Simulation summary

1. Ti (space group P6₃/mmc), Sc solute: DFT (r2SCAN) (remark: this method missed its lab check on differences between solutes; this route is in doubt) equilibrium Ea for diffusion via vacancies, from the ground-state site 2.72 eV
2. Mo (space group Im3̄m), Sb solute: RPBE on r2SCAN geometries (remark: the same calculation in r2SCAN missed its lab check on differences between solutes) equilibrium Ea for diffusion via vacancies, from the ground-state site 3.81 eV
3. Hf (space group P6₃/mmc), K solute: PBEsol on r2SCAN geometries (remark: the same calculation in r2SCAN missed its lab check on differences between solutes) equilibrium Ea for diffusion via vacancies, from the ground-state site 2.95 eV
4. Cu (space group Fm-3m), dissolved Sb: PBEsol on r2SCAN geometries (remark: the same calculation in r2SCAN missed its lab check on differences between solutes) equilibrium Ea for diffusion via vacancies, from the ground-state site 1.70 eV
5. Rh (space group Fm3̄m), Os solute: RPBE on r2SCAN geometries (remark: the same calculation in r2SCAN missed its lab check on differences between solutes) equilibrium Ea for diffusion via vacancies, from the ground-state site 4.15 eV